tetragonal RbCl₂ (I4/mmm, #139), constrained to the CsCl₂ lattice
functional: RS-DDH+SOC
calculated band gap: 5.3 eV

hexagonal LuCuGa (P6₃/mmc, #194)
functional: PET-OMAD-S (machine-learned potential)
bulk modulus B0: 84 GPa

NiAuSn (I4/mmm), +1.5% uniaxial strain along [100]
functional: r2SCAN
atomic volume: 17 Å³ per atom

orthorhombic Ti₃Mo₃Si₄ (Amm2, #38)
functional: HSE06
remark: doubtful: it includes the strain energy of another functional's geometry
formation energy: -0.7 eV atom⁻¹

orthorhombic Al₃InN₂PAs (Pmm2, #25)
functional: HSE06
calculated band gap: 0.0 eV

trigonal PtNiSi (P3m1, #156), +3.6% uniaxial deformation along [11̄00]
functional: HSEsol
atomic volume: 13 Å³ per atom

tetragonal HfPtPdCu (I4̄m2, #119), (001)-plane biaxial strain: +1.6%
functional: HSE06
calculated band gap: 0.0 eV

orthorhombic CaB₂Se₄ (Cccm, #66)
functional: PBEsol
bulk modulus B0: 44 GPa

Y2PtCu (Amm2)
functional: LDA (VWN)
density of states N(E) averaged over approximately EF ± 0.2 eV: 0.628 states/eV per atom
avg. Fermi velocity vF: 4.147 10⁵ m/s

monoclinic BiInSb₂S₆ (Cm, #8), external pressure of 4 GPa
functional: HSE06+D3(BJ)
calculated band gap: 1.1 eV

rock-salt BaO (Fm-3m)
functional: HSE06
atomic volume: 21 Å³ per atom

cubic Pt₄Al₃GaGe₄ (P4̄3m, #215)
functional: HSE06
highest zone-center phonon frequency of the computed cell: 271.9 1/cm
mixing energy relative to PtGaGe and PtAlGe in the F4̄3m structure: -0.693 meV atom⁻¹